Computed values

With LDA, we obtain for Rb2VBr5 (I4mm) (-2.4% uniaxial strain along [001]) a spin polarization ratio near the Fermi energy of 100 % and a largest on-site spin moment of 1.687 μB.